Simulation summary

Compound; System; Method; Remark; Result
reaction Ti(C6H6)2(gas) + 2 SiH2I2(gas) ⟶ TiSi2(solid) + 2 C6H6(gas) + 4 HI(gas); -; ωB97M-V with measured sublimation enthalpies and rev-vdW-DF2's formation energy of the solid; this method missed its lab check; enthalpy change of the reaction at 298 K -0.28 eV
reaction Co(iPr-amd)* → Co(CH3CH(CH3)NC(CH2)NCH(CH3)CH3)* + H* on Si-terminated CoSi2(111); iPr-amd: N,N'-diisopropylacetamidinate; harmonic transition-state theory on RPBE//rev-vdW-DF2; -; "log10 k_fwd (s⁻¹) at 200 °C -6.0; log10 k_fwd (s⁻¹) at 300 °C -2.7; log10 k_fwd (s⁻¹) at 400 °C -0.4; log10(k_rev/s⁻¹) at 300 °C, per site at unit coverages 8.0"
gaseous ReO2H⁺; doublet, cation of: hydridodioxorhenium; ωB97X-D3(BJ); -; "Re Hirshfeld charge 1.15 e; Hirshfeld atomic charge of each O -0.10 e; H Hirshfeld charge 0.05 e; spin population (Hirshfeld) of the rhenium atom 0.82; Hirshfeld spin on each O 0.09; spin population (Hirshfeld) of the hydrogen atom 0.01"
hydrolytic cleavage of the Si-Si bond of SiH2F-SiH3 in liquid water (cluster model for Si); extra explicit H2O: 3, medium: pure water, mechanism: associative; r2SCAN-D4/SMD//B3LYP-D4; this method missed its lab check; "relative Gibbs energy of the pre-reactive complex (25 °C, separated reactants as zero) 16.4 kJ/mol; ΔG of the first intermediate (adduct) vs. separated reactants at 25 °C 55.9 kJ/mol; ΔG(separated reactants → Int2) at 25 °C, with the bond cleaved and a new substituent on the central atom 66.2 kJ/mol; G(TS3, 3 H transfers) − ΣG(isolated reactants) at 25 °C 64.3 kJ/mol; free energy of the product complex with respect to the isolated reactants at 25 °C -89.4 kJ/mol"